Simulation summary

| formula | case | theory | remark | segregation energy per Ca atom from the film center, negative if favored [eV per Ca] |
|---|---|---|---|---|
| unsupported w-ZnO(10-10) film (P6_3mc, 6 cation layers) | 2×1 cell, bare, doped with 1 Ca for Zn per 34 Å² cell, dopants in the second cation layer | LDA on r²SCAN+rVV10 geometries | the same calculation in r2SCAN+rVV10 missed its lab check | 0.015 |